DFT results

[r2SCAN+rVV10] Na3BiO(OH)4·2H2O (space group P-1): elastic constant (C24) = 0.4 GPa, elastic constant (C25) = 0.2 GPa, elastic constant (C26) = -4.4 GPa, elastic constant (C34) = 2.4 GPa, elastic constant (C35) = -3.0 GPa, elastic constant (C36) = -2.6 GPa
[HSE06] SrRuO3 (SRO) (space group Cmcm): computed band gap = 1.93 eV; vs measured: SrRuO3 (phase not stated): band gap = 0 eV (metallic, no gap)
[r²SCAN] Sc5Rh6Al (space group Immm): absorption of a small sphere in water (400 to 700 nm) = 21 μm²/μm³, absorption of a small sphere in water (700 to 1350 nm) = 5.3 μm²/μm³
[r²SCAN] Fr2BaP2O6 (space group R-3m): electron mass (in the ab plane) = 0.51 m_e, electron mass (along c) = 0.46 m_e
[r²SCAN] Cs2(AsF6)Cl (space group R-3m): energy above hull = 21 meV/atom, cohesive energy = 3.64 eV/atom, density = 3.55 g/cm³
[r²SCAN] NiCu5Zn2 (space group P4/mmm): electrons per atom (filled shells, Ni 3d) = 9.0, band centre from the Fermi level (filled shells, Ni 3d) = -1.53 eV, electrons per atom (filled shells, Cu 3d) = 9.8, band centre from the Fermi level (filled shells, Cu 3d) = -3.24 eV, electrons per atom (filled shells, Zn 3d) = 10, band centre from the Fermi level (filled shells, Zn 3d) = -7.67 eV
[r²SCAN] TiFe4Rh (space group F-43m): field gradient Vzz (Ti) = 0.00 ×10²¹ V/m², field gradient Vzz (Fe) = -6.06 ×10²¹ V/m², field gradient's asymmetry (Fe) = 0.00, field gradient Vzz (Rh) = 0.00 ×10²¹ V/m²
[r2SCAN+rVV10 shifted to the HSE06 gap] C10H10Ag3N3O12S2 (space group Pc): onset of direct absorption at 1 per μm = 4.08 eV, computed onset above band gap = 0.14 eV, onset of direct absorption at 10 per μm = 4.70 eV, direct absorption at 589 nm = 0.00 per μm, efficiency of an ideal solar cell 0.5 μm thick by direct absorption = 0.0 %
[r2SCAN+U] Sr12Ti8O27 (space group P-1): nearest neighbours (Ti–O) = 1.81 Å, nearest neighbours (Sr–O) = 2.46 Å
[r²SCAN] Tb3Cu3Sb4 (space group I-43d): mean Bader charge (Tb) = 1.61 e, mean Bader charge (Cu) = -0.46 e, mean Bader charge (Sb) = -0.86 e
[r2SCAN shifted to the HSE06 gap] Zn2(OH)3Cl (space group Pnma): onset of direct absorption at 1 per μm = 6.13 eV, computed onset above band gap = 1.36 eV, onset of direct absorption at 10 per μm = 6.71 eV, direct absorption at 589 nm = 0.00 per μm, efficiency of an ideal solar cell 0.5 μm thick by direct absorption = 0.0 %
[r²SCAN] Ca4P2O (space group I4/mmm): elastic constant (C11) = 150 GPa, elastic constant (C12) = 21.5 GPa, elastic constant (C13) = 32.0 GPa, elastic constant (C33) = 131 GPa, elastic constant (C44) = 44.0 GPa, elastic constant (C66) = 42.7 GPa
[r²SCAN] ZrNiH3 (space group Cmcm): reflectance (450 nm) = 41 %, reflectance (550 nm) = 42 %, reflectance (633 nm) = 44 %, reflectance (650 nm) = 44 %
[r²SCAN] Heusler Ru2CrGe: bulk over shear modulus = 1.70, longitudinal sound speed = 6.63 km/s, transverse sound speed = 3.81 km/s, mean sound speed = 4.23 km/s, Debye temperature = 532 K, minimum lattice thermal conductivity = 1.4 W/(m K)
[r²SCAN] Sc3Mg3IrGe2 (space group P-62m) (remark: metallic, and in good metals electrons carry most of the heat): bulk over shear modulus = 1.57, longitudinal sound speed = 5.52 km/s, transverse sound speed = 3.23 km/s, mean sound speed = 3.59 km/s, Debye temperature = 400 K, minimum lattice thermal conductivity = 0.93 W/(m K)
[r2SCAN+rVV10] Ce2H2ICl3 (space group P3m1): electrons per atom (filled shells, Ce 5d) = 1.7, electrons per atom (filled shells, Ce 4f) = 1.2, band centre from the valence band top (filled shells, Ce 4f) = -0.48 eV, electrons per atom (filled shells, H 1s) = 1.1, band centre from the valence band top (filled shells, H 1s) = -3.52 eV, electrons per atom (filled shells, I 5p) = 5.2
[r²SCAN] SrPd3Te (space group I4mm): colour CIELAB (L*) = 74, colour CIELAB (a*) = -2, colour CIELAB (b*) = 4, colour CIELAB (C*) = 4
[r²SCAN] La8YIn2 (space group Immm): bulk modulus = 32 GPa
[r2SCAN+rVV10 shifted to the HSE06 gap] Na4PbSi2Se6 (space group C2): refractive index at 589 nm (perpendicular to the ab plane) = 2.51, refractive index at 589 nm (along b) = 2.67, refractive index at 589 nm (along a) = 2.68
[r²SCAN] UAu2 (space group P6/mmm): permittivity at 633 nm (ε1) = -0.79, permittivity at 633 nm (ε2) = 20
[r²SCAN] La8SnGe5 (space group I-4): field gradient Vzz (Sn) = 5.05 ×10²¹ V/m², field gradient's asymmetry (Sn) = 0.00
[r²SCAN] Hf3CoSi3 (space group C2/m): formation energy = -0.84 eV/atom
[r2SCAN+rVV10] PdRh3Se8 (space group C2/m): interband ε2 (0.5 eV) = 36, interband ε2 (0.75 eV) = 36, interband ε2 (1 eV) = 38, interband ε2 (1.25 eV) = 24, interband ε2 (1.5 eV) = 18, interband ε2 (2 eV) = 18
[r²SCAN] ScMgPdIn (space group F-43m): unscreened plasma energy of free electrons = 2.43 eV, lowest plasmon = 12.55 eV, plasmonic quality −ε1/ε2 at 633 nm = 0.13, sunlight absorbed by an opaque piece = 50 %, daylight through a 10 nm film = 31 %, mean interband ε2 from 800 to 2500 nm = 16